r2SCAN+rVV10 gives carlinite (thallium(I) sulfide) an E<sub>f</sub> of -0.4 eV per atom. When Tl2S (anti-CdI2 type) is measured, the formation enthalpy is -97 kJ/mol. r2SCAN+rVV10 predicts that Bi<sub>2</sub>Au<sub>2</sub>Ca<sub>3</sub> (Immm) has an E<sub>f</sub> of -0.8 eV per atom. DFT-r2SCAN gives AlHf<sub>6</sub>N (R-3) an E<sub>f</sub> of -0.6 eV per atom. DFT-r2SCAN predicts that Hf<sub>5</sub>YN<sub>6</sub> (C2/m) has an E<sub>f</sub> of -1.9 eV per atom. DFT-r2SCAN gives NiLa<sub>2</sub>Si<sub>2</sub> (C2/m) (NM calculation) an E<sub>f</sub> of -0.8 eV per atom. DFT-PBEsol predicts that YTaGe (P4/nmm) has an E<sub>f</sub> of -0.7 eV per atom. DFT-r2SCAN gives Y2AlS (Cmcm) an E<sub>f</sub> of -1.4 eV per atom. DFT-r2SCAN predicts that WV<sub>2</sub>O<sub>8</sub> (Cm) has an E<sub>f</sub> of -2.4 eV per atom. r2SCAN+U gives tusionite (MnSnB<sub>2</sub>O<sub>6</sub>) an E<sub>f</sub> of -2.4 eV per atom. r2SCANh predicts that ε-FeSi (P213) has an E<sub>f</sub> of -0.1 eV per atom. When FeSi (P213) is measured, the formation enthalpy is -19 kcal/mol (298 K). DFT-HSE06 predicts that AgCr3O8 (C2/m) has an E<sub>f</sub> of -1.5 eV per atom. r2SCAN+rVV10 predicts that Sb<sub>3</sub>AsTe<sub>6</sub> (Cm) has an E<sub>f</sub> of -0.1 eV per atom. r2SCAN+D4 predicts that W<sub>2</sub>O<sub>3</sub>I<sub>4</sub> (C2/m) has an E<sub>f</sub> of -1.2 eV per atom. DFT-r2SCAN gives TaScN<sub>2</sub> (R-3m) (NM calculation) an E<sub>f</sub> of -1.7 eV per atom. DFT-r2SCAN gives Cu<sub>2</sub>Zr<sub>4</sub>N (Fd-3m) an E<sub>f</sub> of -0.7 eV per atom. DFT-PBEsol predicts that Hf6C5N (C2/m) has an E<sub>f</sub> of -1.2 eV per atom.